DFT results

tetragonal SnSi3 in P-4m2, at 0.5 GPa by PET-MAD-S 1.6 (machine-learned potential) => mean atomic volume 23.3 Å³/atom
rhombohedral Ge5Si3 in R3m, -1.2% uniaxial strain along [11-20] by DFT (PBEsol) => mean atomic volume 21.5 Å³/atom
Mg2La2Cu2Si3Ge in C2 by DFT (PBEsol) => mean atomic volume 18.8 Å³/atom
alpha-N in Pa-3 by r2SCAN+D4 => mean atomic volume 21.9 Å³/atom
hexagonal WZrGe2 in P-6m2 by DFT-LDA => mean atomic volume 16.7 Å³/atom
tetragonal Ca2AuPd in P4/mmm by OFR2 => mean atomic volume 22.0 Å³/atom
orthorhombic ScFeO3 in Amm2 by HSEsol (remark: not the ground state) => mean atomic volume 12.6 Å³/atom
monoclinic SnGeSe2 in Cm by rVV10 => mean atomic volume 31.4 Å³/atom
Li2BiSbO4 in P2/m by r2SCAN+D3(BJ) => mean atomic volume 12.8 Å³/atom
trigonal Sc3In2YN6 in P-3m1 by r2SCAN+rVV10 => mean atomic volume 12.2 Å³/atom
SnHfSi2O8 in C2/m by DFT (PBEsol) => mean atomic volume 10.0 Å³/atom
trigonal ZrSeTe in P-3m1 by r2SCAN+D3(BJ) => mean atomic volume 28.0 Å³/atom
monoclinic Mg2Sn3O8 in C2/m by DFT (PBEsol) => mean atomic volume 12.5 Å³/atom
orthorhombic LiMgInO3 in Imm2 by PET-OMat-S (machine-learned potential) => mean atomic volume 10.6 Å³/atom
K2CdBr2Cl2 in C2/m, -0.75% biaxial strain in the (001) plane by MS0 => mean atomic volume 30.9 Å³/atom
trigonal Cd2PbS2Te in P3m1 by HSE06 hybrid DFT => mean atomic volume 32.1 Å³/atom